Computed values

- Zn2SnN3 (Cmc21): G0W0@r2SCAN quasiparticle band narrowing at the Fermi energy (G₀W₀ on top of r²SCAN) 3 %, occupied band width W_occ (G0W0 starting from r²SCAN) 7.39 eV, G0W0 quasiparticle weight at the Fermi level (r2SCAN starting point) 0.59
- Bi2InO6 (P42/mnm): G0W0@r2SCAN quasiparticle band narrowing at the Fermi energy (G₀W₀ on top of r²SCAN) -7 %, occupied band width W_occ (G0W0 starting from r²SCAN) 7.48 eV, G0W0 quasiparticle weight at the Fermi level (r2SCAN starting point) 0.61
- cubic MoKO₃ (Pm3̄m, #221): G0W0@r2SCAN quasiparticle band narrowing at the Fermi energy (G₀W₀ on top of r²SCAN) 5 %, occupied band width W_occ (G0W0 starting from r²SCAN) 1.33 eV, G0W0 quasiparticle weight at the Fermi level (r2SCAN starting point) 0.64
- Ta2O3F3 (C2/c): G0W0@r2SCAN quasiparticle band narrowing at the Fermi energy (G₀W₀ on top of r²SCAN) 5 %, occupied band width W_occ (G0W0 starting from r²SCAN) 0.48 eV, G0W0 quasiparticle weight at the Fermi level (r2SCAN starting point) 0.58
- SbOF2 (C2/c): G0W0@r2SCAN quasiparticle band narrowing at the Fermi energy (G₀W₀ on top of r²SCAN) -7 %, occupied band width W_occ (G0W0 starting from r²SCAN) 2.70 eV, G0W0 quasiparticle weight at the Fermi level (r2SCAN starting point) 0.65
- Ba2BiCdO6 (R-3): G0W0@r2SCAN quasiparticle band narrowing at the Fermi energy (G₀W₀ on top of r²SCAN) 0.00 %, occupied band width W_occ (G0W0 starting from r²SCAN) 5.09 eV, G0W0 quasiparticle weight at the Fermi level (r2SCAN starting point) 0.52
- Rb3KBi4O12 (P4/mmm): G0W0@r2SCAN quasiparticle band narrowing at the Fermi energy (G₀W₀ on top of r²SCAN) -4 %, occupied band width W_occ (G0W0 starting from r²SCAN) 12.67 eV, G0W0 quasiparticle weight at the Fermi level (r2SCAN starting point) 0.52
- trigonal Sn₄SbTe₇ (P3̄m1, #164): G0W0@r2SCAN quasiparticle band narrowing at the Fermi energy (G₀W₀ on top of r²SCAN) -1 %, occupied band width W_occ (G0W0 starting from r²SCAN) 7.94 eV, G0W0 quasiparticle weight at the Fermi level (r2SCAN starting point) 0.73
- orthorhombic AlGe₃O₈ (Cmmm, #65): G0W0@r2SCAN quasiparticle band narrowing at the Fermi energy (G₀W₀ on top of r²SCAN) 1 %, occupied band width W_occ (G0W0 starting from r²SCAN) 10.50 eV, G0W0 quasiparticle weight at the Fermi level (r2SCAN starting point) 0.43
- Bi2OF3 (Pn-3m): G0W0@r2SCAN quasiparticle band narrowing at the Fermi energy (G₀W₀ on top of r²SCAN) -1 %, occupied band width W_occ (G0W0 starting from r²SCAN) 1.10 eV, G0W0 quasiparticle weight at the Fermi level (r2SCAN starting point) 0.64
- cubic Ga₄MgTlO₈ (F4̄3m, #216): G0W0@r2SCAN quasiparticle band narrowing at the Fermi energy (G₀W₀ on top of r²SCAN) -4 %, occupied band width W_occ (G0W0 starting from r²SCAN) 2.20 eV, G0W0 quasiparticle weight at the Fermi level (r2SCAN starting point) 0.57
- cubic MgBiBa₂O₆ (Fm3̄m, #225): G0W0@r2SCAN quasiparticle band narrowing at the Fermi energy (G₀W₀ on top of r²SCAN) 8 %, occupied band width W_occ (G0W0 starting from r²SCAN) 2.84 eV, G0W0 quasiparticle weight at the Fermi level (r2SCAN starting point) 0.45
- Li2BaBiF6 (Fm-3m): G0W0@r2SCAN quasiparticle band narrowing at the Fermi energy (G₀W₀ on top of r²SCAN) 12 %, occupied band width W_occ (G0W0 starting from r²SCAN) 0.81 eV, G0W0 quasiparticle weight at the Fermi level (r2SCAN starting point) 0.55
- monoclinic AsTeSe₄ (C2/m, #12): G0W0@r2SCAN quasiparticle band narrowing at the Fermi energy (G₀W₀ on top of r²SCAN) 0.00 %, occupied band width W_occ (G0W0 starting from r²SCAN) 6.31 eV, G0W0 quasiparticle weight at the Fermi level (r2SCAN starting point) 0.69
- cubic Nb₂O₃F₃ (I2₁3, #199): G0W0@r2SCAN quasiparticle band narrowing at the Fermi energy (G₀W₀ on top of r²SCAN) 6 %, occupied band width W_occ (G0W0 starting from r²SCAN) 0.62 eV, G0W0 quasiparticle weight at the Fermi level (r2SCAN starting point) 0.55
- cubic InF₂ (Fm3̄m, #225): G0W0@r2SCAN quasiparticle band narrowing at the Fermi energy (G₀W₀ on top of r²SCAN) 2 %, occupied band width W_occ (G0W0 starting from r²SCAN) 3.75 eV, G0W0 quasiparticle weight at the Fermi level (r2SCAN starting point) 0.56
- BiGeO4 (P2/c): G0W0@r2SCAN quasiparticle band narrowing at the Fermi energy (G₀W₀ on top of r²SCAN) -5 %, occupied band width W_occ (G0W0 starting from r²SCAN) 11.58 eV, G0W0 quasiparticle weight at the Fermi level (r2SCAN starting point) 0.59
- rhombohedral Nb₄In₂BaKO₁₂ (R3̄m, #166): G0W0@r2SCAN quasiparticle band narrowing at the Fermi energy (G₀W₀ on top of r²SCAN) -37 %, occupied band width W_occ (G0W0 starting from r²SCAN) 7.82 eV, G0W0 quasiparticle weight at the Fermi level (r2SCAN starting point) 0.65
- cubic Sn₂CsCl₆ (Fm3̄m, #225): G0W0@r2SCAN quasiparticle band narrowing at the Fermi energy (G₀W₀ on top of r²SCAN) -13 %, occupied band width W_occ (G0W0 starting from r²SCAN) 9.13 eV, G0W0 quasiparticle weight at the Fermi level (r2SCAN starting point) 0.65
- trigonal PbGeAsO₆ (P312, #149): G0W0@r2SCAN quasiparticle band narrowing at the Fermi energy (G₀W₀ on top of r²SCAN) -9 %, occupied band width W_occ (G0W0 starting from r²SCAN) 9.97 eV, G0W0 quasiparticle weight at the Fermi level (r2SCAN starting point) 0.60
- Hg2AsF6 (I4/mmm): G0W0@r2SCAN quasiparticle band narrowing at the Fermi energy (G₀W₀ on top of r²SCAN) -1 %, occupied band width W_occ (G0W0 starting from r²SCAN) 6.39 eV, G0W0 quasiparticle weight at the Fermi level (r2SCAN starting point) 0.53
- CaN2 (I4/mmm): G0W0@r2SCAN quasiparticle band narrowing at the Fermi energy (G₀W₀ on top of r²SCAN) 2 %, occupied band width W_occ (G0W0 starting from r²SCAN) 2.78 eV, G0W0 quasiparticle weight at the Fermi level (r2SCAN starting point) 0.59
- cubic NbCdBa₂O₆ (Fm3̄m, #225): G0W0@r2SCAN quasiparticle band narrowing at the Fermi energy (G₀W₀ on top of r²SCAN) 0.00 %, occupied band width W_occ (G0W0 starting from r²SCAN) 5.32 eV, G0W0 quasiparticle weight at the Fermi level (r2SCAN starting point) 0.53